Calculated properties

- In2Ga4P5As (space group P1), Hg substituting for In (next to 1 As and 3 P), 1 in 4: PBEsol ΔE_sub 1.07 eV
- ZrN (space group Immm), Hf dopant on a Zr site (HfZr), biaxial ε_∥ = +3% on (110), 25% Hf: PBEsol electronic DOS in a window of about ±0.4 eV centered on the Fermi energy 0.321 states/eV per atom
- FeB-type TiSi, (100) slab, 6.5 Å slab: PBEsol (remark: doubtful) electronic DOS in a window of about ±0.2 eV centered on the Fermi energy 0.569 states/eV per atom
- InGaS3 (space group R3c), (11-20) slab, 6.4 Å slab: HSE06@PBE EA 4.77 eV